Simulation summary

Ta3WS8 in Imm2 / r²SCAN+rVV10 / volume per atom 19.0 Å3/atom
BaNiO3-type barium zirconium selenide / r²SCAN+rVV10 / volume per atom 28.3 Å3/atom
K2CaSc2S5 in P21/m / r²SCAN+rVV10 / volume per atom 22.9 Å3/atom
NaCaBi in Pnma, no. 62 / PBE / volume per atom 31.2 Å3/atom
RbAgF₅ in P2₁, no. 4 / r²SCAN+rVV10 / volume per atom 15.4 Å3/atom
CuCl9 in R-3 / PBE / volume per atom 35.9 Å3/atom
CsBaBi in Pnma, no. 62 / r²SCAN+rVV10 / volume per atom 49.3 Å3/atom
YCuTe2 in P2/m / r2SCAN / volume per atom 28.1 Å3/atom
KYbSi₂O₆ in C2/c, no. 15 / r2SCAN / volume per atom 12.9 Å3/atom
La₃SiCl₃ in Pm3̄m, no. 221, spin polarization neglected / r2SCAN / volume per atom 30.2 Å3/atom
Pd5PtCu2 in P4/nmm / r2SCAN / volume per atom 14.2 Å3/atom
KGdRu₄P₄ in P4/mmm, no. 123 / r2SCAN / volume per atom 18.1 Å3/atom